Computed values

[r2SCAN] Sc4As3Te (P63/mmc): ρ = 5.10 g/cm3, decomposition energy (negative if stable) = 1 meV per atom, E_coh per atom = 4.95 eV atom⁻¹, density of states at the Fermi energy = 0.23 per eV per atom
[r2SCAN+rVV10] LiScSb4O8 (P-4b2): ρ = 5.13 g/cm3, decomposition energy (negative if stable) = -6 meV per atom, E_coh per atom = 4.84 eV atom⁻¹
[r2SCAN] Pt2WO4 (C2/c): phonon-limited resistivity at 300 K along the most conductive direction (r2SCAN) = 5.68 micro-ohm cm, ρ_max/ρ_min over crystal directions in r2SCAN = 163.24, phonon contribution to the resistivity at 77 K (Ziman formula, r2SCAN meta-GGA) = 1.63 micro-ohm cm, r2SCAN phonon-limited TCR at 300 K = 0.358 % per K, τ_Drude (300 K, r2SCAN) = 31.9 fs, r2SCAN plasma frequency = 4.24 eV
[r2SCAN+U] SrFe2O4 (P21): magnetization M = 0.0 Bohr magnetons per atom
[r2SCAN] strontium orthosilicate (Sr2SiO4) (Pnma): lattice contribution to the thermal conductivity at 300 K, maximized over direction (Boltzmann equation, r2SCAN functional) = 4.39 W m-1 K-1
[HSE06] Na2ZnNb4O8 (R-3m): magnetization M = 0.0 Bohr magnetons per atom
[DD-RSH-CAM] BeAlF5 (C2/c): computed Eg = 15.8 eV
[HSE06+D3] hafnium monosilicide (HfSi) (F-43m) (remark: without LO-TO splitting): top zone-centre optical mode = 318 1/cm